First-principles data

As measured, PbSnS2 (teallite, Pnma) has a density of 6.4 g/cm³. GGA-PBE gives PbSnS2 (space group Pmm2) an a-axis lattice constant of 4.182 Å, a unit-cell edge length b of 5.928 Å, a length of lattice vector c of 4.262 Å, a volumetric mass density of 6.130 g/cc and an average nearest-neighbor distance ⟨dNN⟩ of 2.858 Å.